DFT results

monoclinic molybdenum tantalum vanadium carbide (Mo<sub>2</sub>TaVC<sub>2</sub>) (space group Cm) by hybrid DFT (HSE06) → ΔH<sub>f</sub> -0.31 eV atom⁻¹
ZnSn5 (space group Cmmm) by BEEF-vdW → ΔH<sub>f</sub> 0.10 eV atom⁻¹
tetragonal YZnPO (space group P4/nmm) by AM05 (remark: doubtful: it includes the strain energy of another functional's geometry) → ΔH<sub>f</sub> -1.86 eV atom⁻¹
tetragonal Zn-Sc-Pd compound Zn<sub>2</sub>ScPd<sub>3</sub> (space group P4/mmm) by BEEF-vdW → ΔH<sub>f</sub> -0.67 eV atom⁻¹